Simulation summary

At the HSE06 level, Sb-site Sc (Sc(Sb)) in alpha-antimony(III) telluride (remark: this method missed its lab check) shows a single stable charge state of the dopant of 0.00 e.

At the HSE06 level, Si on Ge's site in Ge4Se3S (P-1) (an ordered alloy, on the 2i site with 1 S + 2 Se neighbours at a mean 2.53 Å) shows a single stable charge state of the dopant of 0.00 e.